First-principles data

crystal; symmetry; system; theory; remark; result
Sc4HfN4; R-3m, #166; Vac_{Hf}^0, 36-atom host supercell, chemical potentials taken from the elemental phases; DFT-PBEsol; -; defect formation energy 4.71 eV
ordered Ga0.6Al0.4P0.2Sb0.8(11-20) surface; R3m, #160; film thickness 4.2 Å; AM05; doubtful: it includes the strain energy of another functional's geometry; E_surf 0.44 J m⁻²
La3FeAu(010) surface; C2/m, #12; film thickness 5.7 Å; MACE-MPA-0 (machine-learned potential); -; E_surf 0.74 J m⁻²
TbNi2Ge2; I4/mmm; (100) surface, 4.0 Å film; HSE03; -; calculated bandgap energy 0.00 eV
SrMg2Rh(11-20) surface; R3m, #160; film thickness 6.9 Å; r2SCAN+SOC; doubtful: it includes the strain energy of another functional's geometry; E_surf 0.80 J m⁻²
ScGeBiTe4; R3m, #160; -; MGGAC; -; directionally averaged hole effective mass (harmonic mean) 0.283 m0
Pd3CuIn2; P4/mmm; (110) surface, 6.9 Å film; DFT-r2SCAN; doubtful; density of states within about 0.2 eV of the Fermi energy 0.296 states/eV per atom
CaPd3Au; Imma; -; DFT-r2SCAN; -; density of states within about 0.4 eV of the Fermi energy 0.513 states/eV per atom